Q: What does DFT (r2SCAN) give for cadmium on the gallium sublattice at the Ga-core 90° Shockley partial dislocation in gallium monoarsenide in F-43m, #216 (Burgers vector 1/6⟨112⟩, line along ⟨110⟩, glide plane (111), core structure: glide set, with the double-period reconstruction, one defect per 16.0 Å of line)?
A: The nearest-neighbour distance of Cd in the bulk, charge state -1 is 2.58 angstrom and the Löwdin atomic charge on Cd in the bulk (q = -1) is 1.29 e.

Q: What does DFT (r2SCAN) give for Cd on Ga's site at the threading edge (a-type) dislocation in GaN in P63mc (Burgers vector 1/3⟨11-20⟩, line along [0001], glide plane (1-100), core structure: 5/7 ring, one defect per 10.4 Å of line)?
A: The shortest bond length of Cd at the dislocation core in the 0 charge state is 2.26 angstrom, the Loewdin partial charge of the cadmium atom at the dislocation core, for overall defect charge 0 is 1.50 e, the distance of the lowest-energy site from the dislocation core centre, charge state 0 is 3.7 angstrom and the excess Voronoi volume, in the undecorated dislocation core, of the lowest-energy site for defect charge 0 is 14.3 %.